First-principles data

Q: What does RPBE ΔSCF on r2SCAN+rVV10 geometries give for a Si atom (bonded to O and 3 C) of intact adsorbed SiMe3(OMe) on TaN(100) (cubic, clean, distorted) (adsorbed at a surface density of 0.65 × 10¹⁴ per cm²) (remark: not checked against measurements; the thin slab distorts; the surface is metastable, as it has a lower form; the slab is probably too thin, so it may be 0.4 eV off; at best metastable, as a reacted form is lower; the hole is probably overscreened in this small cell)?
A: The core-level Si 2p3/2 binding-energy shift (relative to Si bonded to O and 3 C in gaseous SiMe3(OMe), after adding the adsorbate-free surface's work function) is -0.35 eV.

Task: estimate the HISS result for the V_O + 2H defect close to the orthorhombic HfO$_2$(100)/amorphous SiO$_2$ interface (0.7 Å from interface 1, on the orthorhombic HfO$_2$ side) (remark: one site in one model; the passivant doesn't stay bonded at the defect; its depth differs with its charge; the same calculation in HSE06 missed its lab check).
Answer: transition level above valence band of orthorhombic HfO2 (+4/+2) 3.07 eV

Task: estimate the ωB97X-D3(BJ) result for the pre-reaction complex of the gas-phase insertion RhCl₃ + SiHCl → Rh(SiHCl₂)Cl₂ (singlet) (remark: a ground state's spin is unsure).
Answer: entropy at 298 K and 1 bar relative to the separated reactants -168.5 J/(mol K)

Task: estimate the DFT-PBEsol result for the band of the O-H stretch of OH bonded to Hf (the lower in wavenumber of 2 such; one mode per cell) at the reacting site after the step Hf-O-H* + Ti(OMe)4 → Hf-O-Ti(OMe)3* + MeOH (earlier: HfCl4 binds at O-H and loses Cl as HCl, then H2O replaces the grafted group's Cl with OH, releasing HCl (three times)) on α-cristobalite SiO$_2$(101) surface with 4.9 single silanol groups per nm² (A$_{cell}$ = 1.6 nm²) (remark: not checked against measurements; the product may have lower forms; rough, from few k-points).
Answer: infrared intensity (per cell, summed over both in-plane directions) 63 km/mol

Task: estimate the DFT-HSE06 result for Ca on Hf's site next to Si on Hf's site in monoclinic HfO2 [P21/c] (charge -1, spin 1/2, about C1 symmetry, nucleus: Hf with 7 O at 1.99 to 2.27 Å, 2.24 Å from the atom with the most spin) (remark: this charge is never the stable one; the isotropic part lacks core polarization).
Answer: principal ¹⁷⁷Hf hyperfine value (smallest in size) -19.3 MHz, principal ¹⁷⁷Hf hyperfine value (middle in size) -20.6 MHz and principal ¹⁷⁷Hf hyperfine value (largest in size) -22.2 MHz

Task: estimate the DFT-r2SCAN result for an O atom (bonded to 2 In and 1 Ga; 2.72 Å from the defect) at an O vacancy (charge 0; the missing O was bonded to 2 In, 1 Ga and 1 Zn; nearest metals Zn at 1.4 Å, In at 1.8 Å, In at 2.3 Å, Ga at 2.7 Å and Ga at 3.8 Å) in amorphous multicomponent oxide with In, Ga and Zn cations in a mole ratio of 2:3:1 (remark: not checked against measurements; a learned potential made the glass; with the core hole its sign may differ).
Answer: initial-state O 1s binding-energy shift (relative to its element's mean in the defect-free film) -0.24 eV and initial-state O 1s binding-energy shift (relative to the same atom without the defect) 0.19 eV

Q: What does DFT-PBEsol give for an ordered substitutional alloy with P occupying 1/16 of the Cu sites in Cu (copper) [No. 225] (Cu$_{15}$P (charge state 0, space group Im-3m))?
A: The mean lattice constant a (of the host's cell) is 3.568 Å.

Task: estimate the r2SCAN+rVV10 result for EtSH adsorbed on bare anatase TiO2(001) (associative (non-dissociative) adsorption at 0.78 nm⁻²) (remark: the real surface's reconstruction is left out; the surface is metastable, as it has a lower form; at best metastable, as a reacted form is lower in r2SCAN+rVV10; a bond of the surface opens).
Answer: deformation energy of the surface 0.45 eV, deformation energy of the adsorbate 0.07 eV, interaction energy of the deformed adsorbate and surface -1.64 eV and nonlocal dispersion term of the adsorption energy -0.24 eV

Task: estimate the PW6B95-D3(BJ)//ωB97X-D3(BJ) result for the gas-phase ligand exchange Ni(CH2CHCH2)Cp + SiH2I2 → NiCpI + SiH2ICH2CHCH2 (remark: not checked against measurements).
Answer: reaction enthalpy at 298 K -26.5 kJ/mol

Q: What does rev-vdW-DF2 give for the band of the N-H stretch of hydrogen-bonded NH bonded to two Si (one mode per cell) at the reacting site after the step Ru(chd)(CO)3 → Ru(chd)(CO)2* + CO (chd = 1,3-cyclohexadiene) on β-Si3N4(0001) with 6.0 NH2 and 6.0 NH per nm² (1.5 nm² cell) (remark: such values missed their lab check in r2SCAN+rVV10; the product may have lower forms)?
A: The harmonic wavenumber is 3384 cm-1.

Task: estimate the optB88-vdW//rev-vdW-DF2 result for loss of one H atom from adsorbed PH$_3$ to the surface, forming PH$_2$* and H*, on Si-terminated Mo$_5$Si$_3$(110) (remark: the same calculation in rev-vdW-DF2 missed its lab check).
Answer: activation barrier from the adsorbed reactant 0.05 eV and energy of the transition state relative to the gas-phase reactant -1.27 eV

Task: estimate the HSE06 ΔSCF on r2SCAN+rVV10 geometries result for a C atom (in CH3; bonded to 3 H, and to Zn of the surface) of the adsorbed product of the step AlMe3 → AlMe2* + Me* on pristine wurtzite ZnO(10$\bar{1}$0) (adsorbed at a surface density of 0.75 × 10¹⁴ per cm²) (remark: its lab check passed, but had no case like this; the product may have lower forms).
Answer: core-level C 1s binding energy (from the vacuum level of the adsorbate-free surface, calibrated to one measured line) 287.82 eV